Calculated properties

| formula | space group | method | net spin moment [μB/atom] |
|---|---|---|---|
| LuMnSn2 | C2/m | r2SCAN | 0.00 |